HfZr4TiN6 (space group Cm, #8), -1.2% biaxial strain in the (100) plane by MACE-MPA-0 (machine-learned potential) -> total energy per atom referenced to zero strain 4.853 meV/atom, average in-plane normal stress (+ tensile, − compressive) -5.669 GPa
GdRu4Ga8 (space group I4/mmm, #139), -1.5% biaxial strain in the (001) plane by PET-OMat-S (machine-learned potential) -> total energy per atom referenced to zero strain 5.399 meV/atom, average in-plane normal stress (+ tensile, − compressive) -3.669 GPa
SnSi2Ge3 (space group P3m1, #156), -1.5% uniaxial strain along [1-100], other dimensions held by PBEsol -> total energy per atom referenced to zero strain 2.319 meV/atom, uniaxial stress σ (positive in tension) -2.010 GPa
cubic indium(III) arsenide (space group F-43m, #216), +2% biaxial strain in the (001) plane, other dimensions held by PBE -> total energy per atom referenced to zero strain 6.740 meV/atom, average in-plane normal stress (+ tensile, − compressive) 2.001 GPa